Calculated properties

A free-standing (110) nanofilm (thickness 2.24 nm) of cubic W (Im3̄m, #229) (at 300 K, for charge transport in the [001] direction in a slab of 10 atomic planes) was studied in PBEsol + non-self-consistent spin-orbit coupling on rescaled r2SCAN geometries (remark: not checked against measurements), where its conductance per unit width in the ballistic limit (Fermi energy shifted by -0.2 eV) equals 28.0 G₀/nm, its conductance per unit width in the ballistic limit (Fermi energy shifted by -0.1 eV) equals 27.8 G₀/nm, its conductance per unit width in the ballistic limit (Fermi energy shifted by +0.1 eV) equals 29.4 G₀/nm and its conductance per unit width in the ballistic limit (Fermi energy shifted by +0.2 eV) equals 31.7 G₀/nm.

Within transition-state theory on optB88-vdW//r2SCAN+rVV10, tetrakis(dimethylamido)hafnium adsorbed on a full inhibitor layer of butylphosphonic acid (bound by BuPO3H2 → PC4H10O3* + ½ H2; 5.7 per nm²) on clean Ru(0001) (slab cell with a surface area of 1.57 nm²) (remark: not checked against measurements; the reference layer relaxed to a lower form; with estimated vibrations) is found to have an activation energy for molecular desorption from the Arrhenius equation at 250 °C of 0.85 eV, a base-10 logarithm of the rate constant for desorption of the intact molecule in s⁻¹ at 150 °C of 9.0, a base-10 logarithm of the rate constant for desorption of the intact molecule in s⁻¹ at 250 °C of 10.9 and a base-10 logarithm of the rate constant for desorption of the intact molecule in s⁻¹ at 350 °C of 12.2.

Within a collision-limit estimate on ωB97M(2)//PBE0-D3(BJ), the gas-phase reaction Cd(NEt2)2 → Cd(NEt2) + NEt2 (remark: not checked against measurements) is found to have a log10 of the upper-bound first-order rate constant (s⁻¹) in the high-pressure limit at 200 °C of -6.9, a log10 of the upper-bound first-order rate constant (s⁻¹) in the high-pressure limit at 300 °C of -2.2 and a log10 of the upper-bound first-order rate constant (s⁻¹) in the high-pressure limit at 400 °C of 1.2.

Ga on Mg's site in MgAl2O4 spinel (Fd-3m) (with the pure elements as reservoirs) was studied in rev-vdW-DF2 with HSE06 band edges (remark: not checked against measurements), where its formation energy (EF = Eg/2) equals 1.96 eV and its lowest-formation-energy charge state at midgap equals 1 e.

Within GGA-PBEsol, the band of the antisymmetric deformation of GeH3 bonded to Ge (4 modes per cell) at the reacting site after the step Ge2H6(g) → GeH3* + GeH3* (at the two atoms of one dimer (bare Ge and bare Ge)) on H/Si(001)-(2×1) (fully covered apart from the reacting sites) (A_cell = 2.4 nm²) (remark: not checked against measurements; the product may have lower forms) is found to have an infrared intensity I⊥ (per cell, field perpendicular to the surface plane) of 4.5 km/mol.

Within r2SCAN with semicore states, an In atom (bonded to 6 O at 2.14 to 2.29 Å) in low-density a-InGaZnO₄ model with ρ = 4.75 g·cm⁻³ (pristine, quenched model 8) (remark: such values missed their lab check, which had only other elements; a learned potential made the glass; the sign means little, as η is near 1) is found to have a nuclear quadrupole interaction constant C_Q(¹¹⁵In) of 150 MHz.

Within HSE06 hybrid DFT, Re_In in cubic In₂O₃ (lowest-energy configuration for each charge state) (remark: the supercell may bias an open shell's anisotropy; not checked against measurements) is found to have a minimum dE_f/dε over defect orientations for biaxial tensile strain in the (001) plane, q = +3, EF at the VBM of -42 meV/%, an upper bound over defect orientations of the formation energy change per unit tensile biaxial strain in the (001) plane, charge +3, Fermi level at VBM of -3 meV/%, a strain sensitivity of the defect formation energy under [110] uniaxial tensile stress, signed minimum over orientations (q = +3, Fermi level at VBM) of -19 meV/% and a max. dE_f/dε over orientations (uniaxial stress ∥ [110], tensile ε > 0, q = +3, EF = E_VBM) of -1 meV/%.

Within DD-r2SCAN, Pd on Hf's site in monoclinic HfO2 (P21/c) (net spin 1 μB at charge +1 and 0 μB at charge 0) (remark: such values missed their lab check) is found to have a free-to-bound emission linewidth at 0 K (electron capture in charge state +1) of 0.48 eV.